First-principles data

When CSi2(11-20) (No. 156) (film thickness 6.4 Å) is calculated with LDA (remark: doubtful: the gap is so narrow that the bands may be crossed or inverted), the calculated energy band gap is 0.08 eV.